Calculations on an O atom (bonded to 2 Ga and 1 Zn; 3.74 Å from the defect) at an O vacancy with one H 2.4 Å away (charge -1; as H on metal; the missing O was bonded to 1 Ga and 3 Zn; the metals nearest to the vacant site are Zn at 1.6 Å, Ga at 1.8 Å, Zn at 2.0 Å, Zn at 2.5 Å and Zn at 3.5 Å) in Ga-Zn-O in the amorphous phase (Ga:Zn at. ratio 1:2) with r²SCAN (remark: not checked against measurements; a learned potential made the glass; metals trap two of the electrons, and in HSE06 such forms are almost never as stable as charge +1; without the cell's charged background, about 0.2 eV higher per unit of positive charge; with the core hole its sign may differ) yield an initial-state O 1s core-level binding energy shift relative to the O average in the defect-free film of 0.00 eV and a ΔEB(O 1s, initial state) with respect to the same site in the defect-free cell of -0.11 eV.
Calculations on an O atom (bonded to 1 In and 3 Zn; 2.64 Å from the defect) at two interstitial H from a split H2 (charge 0; as one H on metal and a hydroxyl; the metals nearest to either H are Zn at 1.6 Å, Zn at 2.4 Å, Zn at 2.4 Å, Zn at 2.5 Å and In at 2.6 Å) in In-Zn-O in the amorphous phase (In:Zn at. ratio 1:2) with r²SCAN (remark: not checked against measurements; a learned potential made the glass; with the core hole its sign may differ) yield an initial-state O 1s core-level binding energy shift relative to the O average in the defect-free film of 0.10 eV and a ΔEB(O 1s, initial state) with respect to the same site in the defect-free cell of 0.07 eV.